First-principles data

According to DFT (r2SCAN), AcPb$_{3}$ (Cmcm) has a net moment of 0.00 μB/atom.